Calculations on the reaction Zr(C2H5)* + 3 F* → Zr vacancy + ZrF3(C2H5)(g) at a top Zr atom (originally bonded to 6 F) on β-ZrF4(-111) surface (1.80 nm² surface cell) with ωB97M-V//r2SCAN+rVV10 (remark: not checked against measurements) yield a desorption energy of the etch product of 2.80 eV.
With r2SCAN with half a core hole, we obtain for an O atom (neighbours Ga at 1.84 Å (which has 4 O), Ga at 1.90 Å (5 O), Ga at 1.91 Å (5 O)) in glassy Ga2O3 (non-defective cell, melt-quench realization 1, spectrum broadened by 1 eV, photon energies calibrated using the experimental ZnO peak) (remark: such values missed their lab check; a learned potential made the glass) an onset of the O K-edge absorption (where the cross-section reaches 0.25 Mb) of 533.15 eV, a centroid of the O K-edge absorption (over 528 to 548 eV) of 539.55 eV, a peak energy of the O K-edge absorption (1st of 3 peaks) of 535.9 eV, a peak energy of the O K-edge absorption (2nd of 3 peaks) of 538.5 eV and a peak energy of the O K-edge absorption (3rd of 3 peaks) of 541.0 eV.
With DFT (r2SCAN), we obtain for Pca21-phase ZrO2 doped with 12.5% La and 6.25% Ge (cation-site basis) and containing 3.12% compensating O vacancies (O-site basis) (cell and ions relaxed to zero stress, single Zr26La4Ge2O62 SQS cell, single-domain state, 1 along the long axis, 3 along P measured from the fluorite phase) (remark: not checked against measurements; the polar phase is strongly distorted; a more distorted form of the stress-free polar phase is lower) an elastic constant C11 of 231 GPa, an elastic constant C22 of 326 GPa, an elastic constant C33 of 326 GPa, an elastic constant C23 of 120 GPa, an elastic constant C13 of 85 GPa and an elastic constant C12 of 106 GPa.
Calculations on ZrO2 with the tetragonal P42/nmc structure (-2% biaxial strain relative to the polar phase's (001) plane, lowest-energy orientation for this phase) with DFT (r2SCAN) (remark: not checked against measurements) yield a shortest edge of the pseudocubic cell of 4.970 Å, a middle edge of the pseudocubic cell of 5.133 Å and a longest edge of the pseudocubic cell of 5.180 Å.
With RPBE//r2SCAN+rVV10, we obtain for the reaction Si-H* + SiPh(OMe)3 → Si-SiPh(OMe)2* + MeOH (ligand exchange on a hydrogen-ended surface) on Si(100)-(2×1), with one H on each dimer atom (1.18 nm² cell) (remark: not checked against measurements) an adsorption energy before reaction (negative if bound) of 0.39 eV, a reaction energy (from the separated reactants to the separated products) of 1.16 eV, a reaction energy (from the separated reactants to the adsorbed products, before desorption) of 1.29 eV and a desorption energy of the gaseous product of -0.12 eV.
With DFT-PBEsol, we obtain for Ta2Si (space group I4/mcm, tetragonal) (remark: not checked against measurements) an electron-phonon coupling constant λ of 0.353, a transport electron-phonon coupling constant λ_tr (along a) of 0.370, a transport electron-phonon coupling constant λ_tr (along c) of 0.376 and a logarithmic average phonon energy ω_log of 14.9 meV.
With LAK on r2SCAN geometries, we obtain for an O atom (bonded to 2 In and 1 Zn; 3.79 Å from the defect) at interstitial H (charge -1; as a hydroxyl; nearest metals Zn at 2.4 Å, Zn at 2.5 Å, In at 2.5 Å, Zn at 2.5 Å and In at 2.9 Å) in amorphous In-Ga-Zn-O (In:Ga:Zn = 5:1:6) (remark: such values missed their lab check; a learned potential made the glass; metals trap two of the electrons, and in HSE06 such forms are almost never as stable as charge +1; includes a lasting rearrangement of the glass) a quadrupole coupling C_Q of ¹⁷O of 4.06 MHz.
With DFT (r2SCAN), we obtain for the B_Ga–H_i complex in zincblende GaAs (space group F-43m, cubic) (charge state +1) (remark: such values missed their lab check, which had only other elements; one k-point can split like atoms by about 0.3 eV) an initial-state Ga 2p binding-energy shift from the perfect crystal (one atom 3.2 Å from the defect's centre) of 0.71 eV, an initial-state Ga 2p binding-energy shift from the perfect crystal (mean over 2 atoms 3.4 Å from the defect's centre) of 0.36 eV, an initial-state Ga 2p binding-energy shift from the perfect crystal (mean over 2 atoms 3.6 Å from the defect's centre) of 0.36 eV, an initial-state Ga 2p binding-energy shift from the perfect crystal (one atom 4.8 Å from the defect's centre) of 0.21 eV and an initial-state Ga 2p binding-energy shift from the perfect crystal (one atom 5.3 Å from the defect's centre) of 0.16 eV.
Calculations on the Mo5Si3(110) surface (space group I4/mcm, tetragonal) (outer planes as cut: Si/Mo2/Si2/Mo2 at depths of 0.0/0.1/1.1/2.1 Å, axes: 9.7 × 9.7 × 4.9 Å) with optB88-vdW//rev-vdW-DF2 (remark: not checked against measurements) yield a work function of 4.74 eV.
With r2SCAN+rVV10//rev-vdW-DF2, we obtain for the reaction CHCHC* → CHC* + CH* on Ru(0001) (remark: the same calculation in rev-vdW-DF2 missed its lab check) an activation barrier from the adsorbed reactant of 0.91 eV.
With DFT (r2SCAN), we obtain for V_O in zircon-type HfSiO4 (charge state 0) (remark: such values missed their lab check) an initial-state O 1s binding-energy shift from the perfect crystal (one atom 2.4 Å from the defect's centre, the lower in value of 2 sorts there) of -0.14 eV, an initial-state O 1s binding-energy shift from the perfect crystal (one atom 2.4 Å from the defect's centre, the higher in value of 2 sorts there) of 0.30 eV, an initial-state O 1s binding-energy shift from the perfect crystal (mean over 2 atoms 2.7 Å from the defect's centre) of -0.26 eV, an initial-state O 1s binding-energy shift from the perfect crystal (mean over 2 atoms 2.8 Å from the defect's centre, the lower in value of 2 sorts there) of 0.04 eV, an initial-state O 1s binding-energy shift from the perfect crystal (mean over 2 atoms 2.8 Å from the defect's centre, the higher in value of 2 sorts there) of 0.13 eV and an initial-state O 1s binding-energy shift from the perfect crystal (mean over 2 atoms 3.0 Å from the defect's centre) of 0.06 eV.
With HSE06 ΔSCF on r2SCAN geometries, we obtain for the O_i–O_i complex in cubic In2O3 (charge -2, atom: O with 1 O at 1.50 Å and 2 In at 2.09 to 2.14 Å, part of the defect) (remark: such values missed their lab check) a core-level O 1s binding-energy shift (relative to the perfect crystal) of 1.12 eV.
With B2GP-PLYP-D3(BJ)//ωB97X-D3(BJ), we obtain for electron ionization of gaseous P(SiH3)3 with neutral loss of P(SiH3)2 to leave SiH3⁺ and 2 free electrons (remark: not checked against measurements) a thermochemical threshold energy at 0 K of 11.15 eV.
Calculations on the C interstitial at the (111) twin boundary of MnP-type NiSi (with 0.88 solute atoms per square nanometre) with DFT-PBEsol (remark: not checked against measurements) yield a segregation energy from the same sort of site in bulk NiSi (negative if bound) (most stable site) of -1.77 eV.
Calculations on Ti(C6H6)2/C54-TiSi2(111) (Si-terminated, Si precoverage 17.6 nm⁻²) (surface cell area 1.82 nm²) with rev-vdW-DF2 (remark: this method missed its lab check on clean surfaces; the layer is metastable) yield an adsorption energy (negative if bound) of -1.32 eV and a change in adsorption energy from the clean surface (positive if weaker) of -0.26 eV.
Calculations on the reaction HN(CH3)2* → N(CH3)2* + H* on Ni-terminated δ-Ni2Si(100) (axes b < a < c) with harmonic transition-state theory on r2SCAN+rVV10//rev-vdW-DF2 (remark: the same calculation in rev-vdW-DF2 missed its lab check on barriers) yield a log10 of the forward rate constant in s⁻¹ (200 °C) of -2.2, a log10 of the forward rate constant in s⁻¹ (300 °C) of 0.3, a log10 of the forward rate constant in s⁻¹ (400 °C) of 2.1, a log10 of the backward rate constant in s⁻¹ (300 °C, per site at unit coverages) of 2.7 and a log10 of the reaction probability per collision from the gas (300 °C) of -2.3.
With hybrid DFT (HSE06), we obtain for Cr_Si in beta-Si3N4 (space group P63/m, hexagonal) (charge -1, spin 3/2, about Cs symmetry, nucleus: N with 2 Si at 1.68 Å and 1 Cr at 1.89 Å, 1.89 Å from the atom with the most spin) an isotropic ¹⁴N hyperfine coupling a of -4.47 MHz, an axial ¹⁴N hyperfine coupling b (A∥ = a + 2b) of 0.74 MHz, a quadrupole coupling eQVzz/h of ¹⁴N of -1.85 MHz, a field-gradient asymmetry η of 0.25, a net spin on the atom (in its Voronoi cell) of 0.027 electrons and a net s spin on the atom (in its PAW sphere) of -0.005 electrons.
Calculations on a substrate-free film of 2 cation layers cut parallel to (110) from crystalline TiO2 of the α-PbO2 structure type (Pbcn) (Miller indices referred to a 4.5 × 5.5 × 4.9 Å cell, clean surface) with r2SCAN on r2SCAN+rVV10 geometries (remark: not checked against measurements) yield a surface energy (mean of both faces) of 1.01 J/m² and a magnitude of the difference between its faces' vacuum levels of 0.00 eV.
With rev-vdW-DF2, we obtain for the surface reaction AlH(CH3)Cl_ads → Al(CH3)Cl_ads + H_ads on CoAl(110), Al/Co termination a Al-H distance in the transition state (breaking bond) of 2.37 Å, a magnitude of the transition state's imaginary frequency (rigid slab) of 378 cm-1 and a net Bader charge on the adsorbate in the transition state of 0.06 e.
Calculations on gaseous Co(SiH3)(CO)2 with ωB97M-V//ωB97X-D3(BJ) (remark: a ground state's spin is unsure) yield a ground-state spin multiplicity of 3.
With rev-vdW-DF2, we obtain for the adsorbed-state conversion of Ti(NH)Cl4 into Ti(HCl)NCl3 on (100)-oriented TiN with nitrogen/titanium surface termination (remark: this method missed its lab check; no saddle was found on the path) an energy of the proposed path's top above the adsorbed reactant of 1.41 eV.
Calculations on gaseous ZrH2Cl (name: chlorodihydridozirconium) with binary-encounter-Bethe (BEB) theory on Hartree-Fock orbitals with an ωB97M-V threshold (remark: not checked against measurements; Hartree-Fock's electronic state may differ from DFT's; a structure keeps a stray imaginary mode) yield a total electron-impact ionization cross section at 50 eV of 8.68 Å², a total electron-impact ionization cross section at 70 eV of 8.85 Å², a total electron-impact ionization cross section at 100 eV of 8.37 Å², a total electron-impact ionization cross section at 200 eV of 6.40 Å², a total electron-impact ionization cross section at 500 eV of 3.66 Å² and a total electron-impact ionization cross section at 1000 eV of 2.19 Å².
Calculations on HfCl4 adsorbed on methylated amorphous SiO2 (a model of SiOCH), with 2.8 Si-CH3 and 1.4 OH per nm² (1.45 nm² cell, gas at 10 Pa) with transition-state theory on HSE06-D3(BJ)//r2SCAN+rVV10 (remark: not checked against measurements; one patch of a glass that a learned potential made; the slab may have a lower form) yield a log10 of the equilibrium fractional coverage by the intact molecule, ignoring reactions (250 °C) of -3.2.
Calculations on H_i in wurtzite AlN (space group P63mc, hexagonal) (charge state +1) with PBEsol (partly with r2SCAN force constants) + T-matrix (remark: not checked against measurements; the defect's scattering is probably a little low; a weak resonance can come from the cell's size; rough, as an atom is too loosely held to be harmonic) yield a resonant phonon-scattering frequency of 1.6 THz.
With HSE06-D3(BJ)//r2SCAN+rVV10, we obtain for the reaction BH3(g) → BH2* + H* (dissociative adsorption) at the two atoms of one dimer (bare Si and bare Si) on clean Si(001)-(2×1) surface with a nearby Ge atom in the nearest equivalent top site without a bond to the reaction site (2.36 nm² surface cell) (remark: not checked against measurements) an adsorption energy before reaction (negative if bound) of -2.13 eV and a reaction energy (from the separated reactants to the product) of -2.06 eV.
Calculations on the etch step Br2(g) → Br (on 1 Hf and 1 O) + Br (on 2 Hf) (Br2 breaking its Br-Br bond) on m-HfO2(001), clean surface (1.06 nm² surface cell) with r2SCAN+rVV10 (remark: the saddle covers only a later part of the step; the surface is metastable, as it has a lower form) yield a Br-Br distance at the transition state (a bond that the reaction breaks) of 3.44 Å and a lower bound on the transition state's imaginary frequency of 57 cm-1.
Calculations on Hf0.5Zr0.5O2:Ge (Pca2₁, Ge on 6.25% of cation sites) (biaxially strained (-2%) (001) film, one Hf15Zr15Ge2O64 special quasi-random supercell, monodomain state, direction 1 the long axis and direction 3 the polar axis, with P measured from fluorite) with DFT-PBEsol (remark: not checked against measurements) yield an elastic constant C11 of 402 GPa, an elastic constant C22 of 385 GPa, an elastic constant C33 of 405 GPa, an elastic constant C23 of 146 GPa, an elastic constant C13 of 125 GPa and an elastic constant C12 of 176 GPa.
With DFT (r2SCAN), we obtain for an In atom (bonded to 5 O; 3.28 Å from the defect) at interstitial H (charge -1; as H on metal; nearest metals Ga at 1.6 Å, Ga at 1.7 Å, Ga at 2.9 Å, Ga at 3.1 Å and Ga at 3.2 Å) in amorphous In-Ga-Zn-O (In:Ga:Zn = 1:4:1) (remark: such values missed their lab check, which had only other elements; a learned potential made the glass; usually not the lowest form at this charge) a quadrupole coupling C_Q of ¹¹⁵In of -223 MHz and a field-gradient asymmetry η of 0.34.
Calculations on Al-vacancy-assisted migration of Al-site Zn in face-centered cubic Al (path: the lowest for long-range travel) with RPBE (remark: a rival form or path lies close; the same calculation in PBEsol missed its lab check) yield a lowest principal value of the saddle's elastic dipole less the ground state's orientation average (positive if it expands the crystal) of -0.1 eV, a middle principal value of the saddle's elastic dipole less the ground state's orientation average (positive if it expands the crystal) of 0.4 eV and a highest principal value of the saddle's elastic dipole less the ground state's orientation average (positive if it expands the crystal) of 3.9 eV.
With ωB97M-V/SMD//B3LYP-D4, we obtain for the fifth transition state in the aqueous cleavage of the Ge-O bond of Ge(OH)2F-OGe(OH)3 (a cluster model of GeO2) by HF (3 further explicit waters, etchant at 1 mol/L, associative path; at this point: H transfer) a Ge-O Wiberg bond order (bond to the leaving group) of 0.49, an intrinsic atomic orbital charge on the central Ge of 1.77 e and an intrinsic atomic orbital charge on the leaving O of -0.84 e.
With DFT (r2SCAN), we obtain for sodium in place of an tantalum atom in amorphous Ta36Si14N50 (site average) (remark: a learned potential made the glass) a Bader charge of Na of 0.81 e, a Bader volume of Na of 6.6 Å³, a magnetic moment of Na of 0.0 μB and a distance from Na to its nearest atom of 2.23 Å.
With scalar-relativistic ωB97M-V, we obtain for an isolated neutral P–Re atom pair (lowest state identified, atoms colliding head-on, vs. initial relative kinetic energy) (remark: not checked against measurements; lacks spin-orbit coupling, which matters here) a distance of closest approach (at 1 eV) of 1.672 Å, a distance of closest approach (at 3 eV) of 1.616 Å, a distance of closest approach (at 10 eV) of 1.486 Å, a distance of closest approach (at 30 eV) of 1.301 Å, a distance of closest approach (at 100 eV) of 1.041 Å and a distance of closest approach (at 300 eV) of 0.810 Å.